1. diamond cubic Si (Fd-3m), Sb_Si-N_i complex, q = +2, point group Cs: PBEsol at r2SCAN's lattice ⟨d(N–Si)⟩ (defect N, 2 neighbors, 64-site cell, 1 k-point) 1.730 Å
2. low quartz (SiO2), N_O-S_O complex, q = 0, point group C1: PBEsol at r2SCAN's lattice average N–Si bond length over 2 bonds to the defect N 1.679 Å